Crystal & Space group & System & observed & Theory & Remark & Electron effective mass [m_e] \\
\hline
CdSnZn2Te4 & Aem2 & - & - & DFT-PBEsol & doubtful: the gap is so narrow that the bands may be inverted & 0.23 \\
C30H20 & P-1 & at a pressure of 2 GPa & - & DFT (LDA) & doubtful & 2.56 \\
ZnAl4As4S & R3m & biaxial ε∥ = -1.2%, (0001) plane & - & DFT (LDA) & - & 0.15 \\
C18H12N4 & P-1 & at 0.5 GPa & - & rVV10 & - & 1.12 \\
SiO2 & P1 & [100] axis strained by +2%, remaining dimensions unchanged & SiO2 (amorphous): electron mass = 0.5 m_e (film, tunnelling effective mass, thermally grown thin oxide, Fowler-Nordheim tunnelling) & DFT-HSE06 & - & 0.58 \\
AgAuAl2S4 & P2221 & - & - & DFT-PBEsol & - & 0.18 \\
N3Cl & Cmc21 & at a pressure of 4 GPa & - & HSE06+D3 & - & 1.10 \\
LaBi2O4Cl & P4/mmm & biaxial ε∥ = +0.5%, (001) plane & - & DFT-PBEsol & - & 0.27 \\
Zn2Sn2As3P & C2 & - & - & N12 & doubtful: the gap is so narrow that the bands may be inverted & 0.02 \\
C2Cl4N3P & Cmcm & at a pressure of 0.5 GPa & - & DFT (LDA) & - & 3.37 \\
BaSr2CdTe4 & P2/m & - & - & DFT-HSE06 & doubtful & 0.16 \\
Ta3N5 & Cmcm & - & - & DFT-PBEsol & - & 0.38 \\
ordered Mg0.5Hg0.25Cd0.25Se & P3m1 & - & - & TASK & - & 0.18 \\
Ba2Bi2O5 & P21/c & uniaxial [010] strain of +0.75% & - & DFT-PBEsol & - & 0.59 \\
SrPb2Te3 & Immm & - & - & DFT-PBEsol & - & 0.15 \\
CdPb4S5 & I4/mmm & using the CdPb4Se5 cell parameters & - & DFT (LDA) & - & 0.26 \\
CdI2-type SiS2 & P-3m1 & under +2.25% shear between [0001] and [11-20] & - & rMS-RPBEl & doubtful & 0.39 \\
C7H8Te & P21 & using the C7H8Se cell parameters & - & r²SCAN+rVV10 & doubtful & 2.27 \\
C3H6N10O3 & P1 & at a pressure of 8 GPa & - & HSE06+D3(BJ) & doubtful & 4.12 \\
wolframite-type GaTaO4 & - & biaxial ε∥ = +2%, (010) plane & - & DFT-PBEsol & - & 0.91 \\
C14H12O8S4 & P-1 & uniaxial [100] strain of +3.6% & - & DFT (LDA) & - & 3.59 \\
InAl3BN5 & Cm & - & - & SCAN & - & 0.34 \\
C4H20Cl6Ir2O6 & P-1 & biaxial ε∥ = +0.8%, (001) plane & - & r²SCAN+D3(BJ) & doubtful & 3.98 \\
Si2C3 & C2/m & uniaxial [100] strain of +1% & - & DFT-PBEsol & - & 0.57 \\